Simulation summary

- LaCuMgSe₃ [P2₁/m]: r2SCAN electron DOS effective mass 0.59 m0, conduction-band effective DOS at 300 K 1.1e+19 per cm³, spacing of the two lowest CBs 0.33 eV, effective mass of holes 1.2 m0, DOS effective mass m*_DOS (holes) 2.5 m0, effective valence band density of states (300 K) 1e+20 per cm³
- Ra₃Sc₂UO₉ [P3̄m1]: r2SCAN electron DOS effective mass 26 m0, conduction-band effective DOS at 300 K 3.2e+21 per cm³, spacing of the two lowest CBs 0.76 eV, effective mass of holes 1.7 m0, DOS effective mass m*_DOS (holes) 5.5 m0, effective valence band density of states (300 K) 3.2e+20 per cm³
- CaFeZrNbO₇ [C2/c]: r2SCAN+U electron DOS effective mass 12 m0, conduction-band effective DOS at 300 K 1e+21 per cm³, energy separation to the next conduction band of the same spin 0.00 eV, effective mass of holes 5.5 m0, DOS effective mass m*_DOS (holes) 6.6 m0, effective valence band density of states (300 K) 4.2e+20 per cm³
- KCu2VCl8 [P-1]: r2SCAN+rVV10 electron DOS effective mass 7.4 m0, conduction-band effective DOS at 300 K 5e+20 per cm³, energy separation to the next conduction band of the same spin 0.03 eV, effective mass of holes 13 m0, DOS effective mass m*_DOS (holes) 13 m0, effective valence band density of states (300 K) 1.1e+21 per cm³
- C₂₁H₁₉P [P1]: r2SCAN+rVV10 electron DOS effective mass 4.2 m0, conduction-band effective DOS at 300 K 2.2e+20 per cm³, spacing of the two lowest CBs 0.51 eV, effective mass of holes 3.1 m0, DOS effective mass m*_DOS (holes) 5.3 m0, effective valence band density of states (300 K) 3e+20 per cm³
- AuAsP₂O₈ [C2/m]: r2SCAN electron DOS effective mass 1.4 m0, conduction-band effective DOS at 300 K 4.3e+19 per cm³, spacing of the two lowest CBs 2.66 eV, effective mass of holes 8.4 m0, DOS effective mass m*_DOS (holes) 15 m0, effective valence band density of states (300 K) 1.4e+21 per cm³
- ZnIn₂F₄ [I4/mmm]: r2SCAN electron DOS effective mass 1.2 m0, conduction-band effective DOS at 300 K 3.2e+19 per cm³, spacing of the two lowest CBs 0.71 eV, effective mass of holes 1.3 m0, DOS effective mass m*_DOS (holes) 4.7 m0, effective valence band density of states (300 K) 2.6e+20 per cm³
- SrGa₂B₂O₇ [Cmcm]: r2SCAN electron DOS effective mass 0.43 m0, conduction-band effective DOS at 300 K 7.1e+18 per cm³, spacing of the two lowest CBs 2.33 eV, effective mass of holes 5.0 m0, DOS effective mass m*_DOS (holes) 8.1 m0, effective valence band density of states (300 K) 5.8e+20 per cm³
- Rb₂Cu₂ZrTe₄ [C222]: r2SCAN+rVV10 electron DOS effective mass 0.74 m0, conduction-band effective DOS at 300 K 1.6e+19 per cm³, spacing of the two lowest CBs 0.36 eV, effective mass of holes 0.79 m0, DOS effective mass m*_DOS (holes) 0.83 m0, effective valence band density of states (300 K) 1.9e+19 per cm³
- CoSO₄ [P3₁21]: r2SCAN+U electron DOS effective mass 19 m0, conduction-band effective DOS at 300 K 2e+21 per cm³, energy separation to the next conduction band of the same spin 0.02 eV, effective mass of holes 41 m0, DOS effective mass m*_DOS (holes) 18 m0, effective valence band density of states (300 K) 1.8e+21 per cm³
- N2S4O2 [P-1]: r2SCAN+rVV10 electron DOS effective mass 5.1 m0, conduction-band effective DOS at 300 K 2.9e+20 per cm³, spacing of the two lowest CBs 0.08 eV, effective mass of holes 5.4 m0, DOS effective mass m*_DOS (holes) 4.7 m0, effective valence band density of states (300 K) 2.5e+20 per cm³
- K₂TlCdF₅ [Immm]: r2SCAN electron DOS effective mass 1.1 m0, conduction-band effective DOS at 300 K 3e+19 per cm³, spacing of the two lowest CBs 0.44 eV, effective mass of holes 1.9 m0, DOS effective mass m*_DOS (holes) 6.8 m0, effective valence band density of states (300 K) 4.4e+20 per cm³
- Ga2VCl8 [C2/c]: r2SCAN+U+rVV10 electron DOS effective mass 0.66 m0, conduction-band effective DOS at 300 K 1.3e+19 per cm³, energy separation to the next conduction band of the same spin 0.40 eV, effective mass of holes 48 m0, DOS effective mass m*_DOS (holes) 18 m0, effective valence band density of states (300 K) 1.9e+21 per cm³
- Ba₄TiSn₃Si₁₂O₃₆ [P312]: r2SCAN electron DOS effective mass 19 m0, conduction-band effective DOS at 300 K 2.1e+21 per cm³, spacing of the two lowest CBs 0.00 eV, effective mass of holes 7.1 m0, DOS effective mass m*_DOS (holes) 8.6 m0, effective valence band density of states (300 K) 6.3e+20 per cm³
- CsIn2CrF6 [Pnnm]: r2SCAN+U electron DOS effective mass 0.75 m0, conduction-band effective DOS at 300 K 1.6e+19 per cm³, energy separation to the next conduction band of the same spin 0.36 eV, exchange splitting between the conduction band minima of the two spin channels 0.51 eV, effective mass of holes 6.0 m0, DOS effective mass m*_DOS (holes) 5.8 m0
- K3Nd2SmSe6 [C2/m]: r2SCAN+rVV10 electron DOS effective mass 1.3 m0, conduction-band effective DOS at 300 K 3.8e+19 per cm³, spacing of the two lowest CBs 0.36 eV, effective mass of holes 0.73 m0, DOS effective mass m*_DOS (holes) 1.4 m0, effective valence band density of states (300 K) 4.1e+19 per cm³